crystal, space group, functional, remark, net magnetic moment μ [μB per atom]
MgGaAlO4, Imma, r²SCAN, -, 0.00
MnAl2GeO6, R3, r²SCAN+U, -, 0.00
Mo2BiLu3O12, "C2, no. 5", r²SCAN+U, -, 0.00
Os7V, "P-6m2, no. 187", r²SCAN, the magnetic order is undecided, 0.00
Hf2Cu3LiO6, "C2/m, no. 12", r²SCAN+U, -, 0.00
Nb2MoO8, P21/c, r²SCAN+rVV10, -, 0.00
W(TeO3)3, P63, r²SCAN+rVV10, -, 0.00
Cs3SrSiS4I, P21, r²SCAN, -, 0.00
Mg5Ag5Sb, P3m1, r²SCAN+rVV10, -, 0.00
Gd3O3N, "P-31m, no. 162", r²SCAN, the magnetic order is undecided, 0.00
Ta2TiO6, "P42/mnm, no. 136", r²SCAN, -, 0.00
Ga3ZnCd2As3S3, "Pmm2, no. 25", r²SCAN, -, 0.00
Ta6Al2O11, "P-3m1, no. 164", r²SCAN, -, 0.00
Po2Te, "P3112, no. 151", optB86b-vdW, -, 0.00
Mg3GeBr3, "Pm-3m, no. 221", PBEsol, the magnetic order is undecided, 0.00
Nd3Se4, "I-43d, no. 220", r²SCAN+rVV10, 4f moments left out, 0.00
PrBr2, "I4/mmm, no. 139", rev-vdW-DF2, 4f moments left out, 0.00
hexagonal palladium silicide, -, r²SCAN, -, 0.00
VHg3O4, "P-3, no. 147", r²SCAN+U, -, 0.00
OsK2F6, "P-3m1, no. 164", r²SCAN+rVV10, the magnetic order is undecided, 0.00
Na6Be3(BO3)4, R3c, r²SCAN, -, 0.00
PbAu3Pd4, "P4/mmm, no. 123", r²SCAN, -, 0.00
ReO3-type uranium trioxide, -, r²SCAN, -, 0.00
RuCuZn4, Amm2, r²SCAN, -, 0.00